First-principles data

Task: estimate the r²SCAN+rVV10//rev-vdW-DF2 result for the reaction SiH4* → SiH3* + H* on Co/Si-terminated CoSi(100) precovered with 3.2 Me-amd per nm² (1.56 nm² cell, Me-amd: N,N'-dimethylacetamidinate) (remark: the same calculation in rev-vdW-DF2 missed its lab check on clean surfaces' barriers; the layer rearranges into a lower form than its reference; the layer has a lower arrangement that the search missed; the slab's lower magnetic state isn't used).
Answer: reverse barrier referenced to the products adsorbed separately 0.65 eV